Simulation summary

MgZn2-type CaCd2 (10-10), t_film = 10.3 Å
functional: v2-sregTM
workfunction: 3.24 eV

ScNiSn, (100) film, about 10 Å thick
functional: DFT-r2SCAN
workfunction: 4.43 eV